- TbNiAl₂ in Cmcm: PET-OMat-S (machine-learned potential) atomic volume 17.9 A^3/atom
- Sr₂Pd₃AuSnGe₃ in Cm: PET-OMAD-S (machine-learned potential) atomic volume 20.5 A^3/atom
- Y₃Sc₃RhSi₂ in P-62m: PBEsol atomic volume 21.7 A^3/atom
- TaMoRuRh5 in Amm2: PBEsol atomic volume 14.0 A^3/atom
- Ti₂Te₃ in C2/m: PBEsol atomic volume 23.4 A^3/atom
- MnAuGa2 in Pmma: PBEsol atomic volume 15.1 A^3/atom
- BaCaCdAsBi in Cmc2₁: SevenNet-0 (machine-learned potential) atomic volume 32.6 A^3/atom
- W2SiC in Pmm2: PBEsol atomic volume 12.9 A^3/atom
- Na₂PdZnO₄ in P2/m: PBEsol atomic volume 10.9 A^3/atom
- CaMg5Cu2 in Immm: r2SCAN atomic volume 21.5 A^3/atom
- Y₅Sc₃As₂P₆ in R-3m: r2SCAN atomic volume 21.9 A^3/atom
- Sc2Co3In in P63/mmc: PBEsol atomic volume 15.0 A^3/atom
- Hf₃PdCoCuAl₃ in P-6: r2SCAN atomic volume 16.1 A^3/atom
- CsKCa₂Sb₂ in P4mm: PBEsol atomic volume 39.9 A^3/atom
- Y₂S₂Te in Immm: PBEsol (remark: doubtful: it relaxed to a cell whose proportions differ from the given one's by over 8%) atomic volume 29.1 A^3/atom
- B₅P₂AsSb₂ in R3m: r2SCAN atomic volume 14.6 A^3/atom
- Ta₂Ni₃ in P4/nmm: PBEsol atomic volume 13.3 A^3/atom
- K₄Mg₄As₂BiSb in I4mm: LDA atomic volume 28.1 A^3/atom
- HfCoNi₃Ga₃ in I2₁2₁2₁: r2SCAN atomic volume 12.7 A^3/atom
- RbF₂ in I4/mmm: r2SCAN+SOC atomic volume 18.6 A^3/atom
- NbW₂Mo₅ in I4/mmm: HSE06 atomic volume 15.7 A^3/atom
- MgMoF₆ in C2/m: r2SCAN+D3(BJ)-ATM atomic volume 12.7 A^3/atom
- Zr₆AlN in R-3: PET-OMAD-S (machine-learned potential) atomic volume 19.3 A^3/atom
- AgMnBr₃ in C2/m: PBEsol atomic volume 25.9 A^3/atom